Computed values

| Compound | Space group | Case | Theory | Computed bandgap [eV] | lab value |
|---|---|---|---|---|---|
| SrPbHf2O6 | Imm2 | +0.75% biaxial strain in the (100) plane | HSE06 | 4.72 | - |
| Al1 Au1 Zr1 | Pnma | - | MS-B86bl | 0.00 | - |
| Co1 Ir4 Ru3 | Amm2 | +3% uniaxial deformation along [100], cell otherwise fixed | PBEsol | 0.00 | - |
| Fe2 K1 S2 | I4/mmm | - | r²SCAN | 0.00 | - |
| Ag3 As2 Na3 | R-3m | - | PBE0@PBE | 1.42 | - |
| Ag3 As1 S4 | Pmn21 | biaxially strained by +2% in the (100) plane, cell otherwise fixed | LDA | 0.35 | - |
| Nb1 Se4 Y1 | C2/c | biaxially strained by +2.25% in the (100) plane, cell otherwise fixed | HSE06 | 0.59 | - |
| C3 Ge1 Pb10 | R3m | - | r²SCAN+rVV10 | 0.00 | - |
| RhBiSe | P213 | - | HSE06 | 0.74 | - |
| Fe2 O9 Sr3 Ti1 | P4/mmm | - | r²SCAN | 0.00 | - |
| L12 TiAl3 | Pm-3m | ε_[110] = -3%, uniaxial | GW (G0W0 from PBE) | 0.00 | unstrained TiAl3 (phase not stated): band gap 0 eV (metallic, no gap) |
| Pt1 S8 Ti1 Zr2 | P2/m | +3.6% uniaxial deformation along [010], cell otherwise fixed | r²SCANh | 1.11 | - |